| Formula | Space group | System | Theory | Remark | Result |
|---|---|---|---|---|---|
| tetragonal scheelite BiVO4 | I41/a | (101) surface, ending in Bi over O | DFT (r2SCAN) | - | surface energy σ 0.4 J m-2 |
| Sc2YTe4 | C2/m, monoclinic | (001) surface plane, outermost layer half a layer of Sc, subsurface Te | r²SCAN+rVV10 | - | work function φ 3.6 eV |
| α-aluminum(III) oxide | - | carbon-vacancy pair (CAl–VAl) | PBE0 | C_Al–v_Al(-5) may not be converged; the host may rearrange around C_Al(-2); v_Al can rearrange into a lower defect | association energy (isolated defects minus complex) for C_Al′′ + V_Al′′′ → (C_Al-V_Al)′′′′′ -1.26 eV |
| SnCa2I6 | P-31m, trigonal | - | r²SCAN+rVV10 | - | layer exfoliation energy 10.8 meV/Å^2; exfoliation energy per atom 63 meV atom⁻¹; ionization potential of the 2D sheet 6.27 eV |